Simulation summary

When Mo17SiS36 (space group P-6m2) is calculated with HSE06+D3, the theoretical density is 5.18 g/cm³ and the E_compound − E_competing phases is 70 meV atom⁻¹. When AgGa15As15I (space group No. 156) is calculated with r2SCANh, the theoretical density is 5.34 g/cm³ and the E_compound − E_competing phases is 97 meV atom⁻¹. We ran r2SCAN+U on Cu2B4O7 (space group No. 110) and found that its theoretical density is 3.90 g/cm³ and its E_compound − E_competing phases is 69 meV atom⁻¹. When CsY2Zr2NbN6 (space group No. 164) is calculated with r2SCAN+rVV10, the theoretical density is 6.53 g/cm³, the E_compound − E_competing phases is 81 meV atom⁻¹, the crystal binding energy relative to isolated atoms is 6.39 eV/atom and the DOS at EF is 0.11 per eV per atom. When Ta3C2 (space group R-3c) is calculated with r2SCAN, the theoretical density is 14.73 g/cm³, the E_compound − E_competing phases is 61 meV atom⁻¹, the crystal binding energy relative to isolated atoms is 8.42 eV/atom and the DOS at EF is 0.50 per eV per atom. When K4MgBr6 (space group R-3c) is calculated with r2SCAN+rVV10, the theoretical density is 3.15 g/cm³, the E_compound − E_competing phases is 0 meV atom⁻¹ and the crystal binding energy relative to isolated atoms is 3.22 eV/atom. We ran r2SCAN on FeCo4Ni5 (space group Cmmm) and found that its theoretical density is 9.02 g/cm³, its E_compound − E_competing phases is 22 meV atom⁻¹, its crystal binding energy relative to isolated atoms is 4.73 eV/atom and its DOS at EF is 0.76 per eV per atom. We ran r2SCAN+rVV10 on Sc2Cr3O12 (space group No. 148) and found that its theoretical density is 2.63 g/cm³, its E_compound − E_competing phases is -71 meV atom⁻¹ and its crystal binding energy relative to isolated atoms is 5.59 eV/atom. We ran r2SCAN+rVV10 on ordered GaTe0.5Se0.5 (space group No. 160) and found that its theoretical density is 5.23 g/cm³, its E_compound − E_competing phases is 33 meV atom⁻¹ and its crystal binding energy relative to isolated atoms is 3.33 eV/atom. When half-Heusler MnCoSb (space group No. 216) is calculated with r2SCAN, the theoretical density is 7.84 g/cm³, the crystal binding energy relative to isolated atoms is 3.64 eV/atom and the DOS at EF is 0.676 per eV per atom. When CsCuMo3O10 (space group No. 62) is calculated with r2SCAN+U, the theoretical density is 4.91 g/cm³ and the E_compound − E_competing phases is 10 meV atom⁻¹. We ran r2SCAN on Co5Cu3Al8 (space group No. 221) and found that its theoretical density is 6.04 g/cm³, its E_compound − E_competing phases is 40 meV atom⁻¹, its crystal binding energy relative to isolated atoms is 4.40 eV/atom and its DOS at EF is 0.35 per eV per atom. When Ac2Al9 (space group No. 139) is calculated with r2SCAN, the theoretical density is 4.73 g/cm³, the E_compound − E_competing phases is 19 meV atom⁻¹, the crystal binding energy relative to isolated atoms is 3.88 eV/atom and the DOS at EF is 0.41 per eV per atom. We ran r2SCAN+rVV10 on Bi2Ge3Se6 (space group No. 160) and found that its theoretical density is 6.52 g/cm³, its E_compound − E_competing phases is 78 meV atom⁻¹, its crystal binding energy relative to isolated atoms is 3.30 eV/atom and its DOS at EF is 0.16 per eV per atom. When Pb8Cr7OsO32 (space group No. 1) is calculated with r2SCAN, the theoretical density is 6.35 g/cm³ and the E_compound − E_competing phases is 13 meV atom⁻¹. We ran r2SCAN on ordered Ga0.5Al0.5P (space group No. 33) and found that its theoretical density is 3.22 g/cm³ and its crystal binding energy relative to isolated atoms is 3.92 eV/atom.